DFT results

Crystal  Space group  System  Functional  Result  observed
PtTeS  P3m1  -  r2SCAN+D4  ρ 9.31 g/cc; ΔE vs. competing phases 56 meV/atom; density of states at the Fermi energy 0.21 per eV per atom  -
triclinic ReTeSe  No. 2  -  r2SCAN+rVV10  ρ 9.39 g/cc; cohesive energy of the solid 4.64 eV/atom  -
LuU2Zr2C5  R-3m  -  DFT-r2SCAN  ρ 10.23 g/cc; ΔE vs. competing phases 17 meV/atom; cohesive energy of the solid 7.11 eV/atom; density of states at the Fermi energy 0.25 per eV per atom  -
EuGa2H2  P-3m1  -  DFT-r2SCAN  ρ 6.65 g/cc; ΔE vs. competing phases -68 meV/atom; cohesive energy of the solid 3.03 eV/atom; density of states at the Fermi energy 0.12 per eV per atom  -
orthorhombic Mg3Cu2Sb3  No. 44  -  DFT-r2SCAN  ρ 5.49 g/cc; ΔE vs. competing phases 18 meV/atom; cohesive energy of the solid 2.91 eV/atom; density of states at the Fermi energy 0.26 per eV per atom  -
hexagonal Sr6Ni4Ga2O17  No. 187  spin-unpolarized  r2SCAN+U  ρ 5.22 g/cc  -
monoclinic Ra2Pt2SiP  No. 4  -  DFT-r2SCAN  ρ 9.88 g/cc; ΔE vs. competing phases 3 meV/atom; cohesive energy of the solid 4.76 eV/atom; density of states at the Fermi energy 0.26 per eV per atom  -
monoclinic Na2ZnGeO4  No. 7  -  DFT-r2SCAN  ρ 3.89 g/cc; ΔE vs. competing phases -20 meV/atom; cohesive energy of the solid 4.25 eV/atom  -
Sc3SnN  Pm-3m  -  DFT-r2SCAN  ρ 5.06 g/cc; ΔE vs. competing phases -10 meV/atom; cohesive energy of the solid 5.32 eV/atom; density of states at the Fermi energy 0.57 per eV per atom  -
tetragonal ZrGeTe  No. 129  -  DFT-r2SCAN  ρ 6.76 g/cc; ΔE vs. competing phases -49 meV/atom; cohesive energy of the solid 4.84 eV/atom; density of states at the Fermi energy 0.22 per eV per atom  density = 7.51 g/cm³ (tetragonal, directly measured, not X-ray)
tetragonal ThNi2Sb2  No. 129  -  DFT-r2SCAN  ρ 9.97 g/cc; ΔE vs. competing phases 106 meV/atom; cohesive energy of the solid 4.67 eV/atom; density of states at the Fermi energy 0.41 per eV per atom  -
tetragonal niobium oxyphosphate  No. 85  -  r2SCAN+rVV10  ρ 4.10 g/cc; cohesive energy of the solid 6.24 eV/atom  -
monoclinic Rb3GaO3  No. 12  -  DFT-r2SCAN  ρ 4.44 g/cc; ΔE vs. competing phases -30 meV/atom; cohesive energy of the solid 3.66 eV/atom  -
tetragonal CuAlGeSe4  No. 82  -  r2SCAN+rVV10  ρ 4.88 g/cc; ΔE vs. competing phases -9 meV/atom; cohesive energy of the solid 3.81 eV/atom  CuAlGeSe4 (tetragonal): density = 4.76 g/cm³ (X-ray density)
monoclinic SrLaH5  No. 9  -  DFT-r2SCAN  ρ 4.18 g/cc; ΔE vs. competing phases 8 meV/atom; cohesive energy of the solid 3.16 eV/atom  -
cubic aluminum antimonide  No. 216  -  r2SCAN+D4  ρ 4.23 g/cc  density = 4.26 g/cm³ (300 K)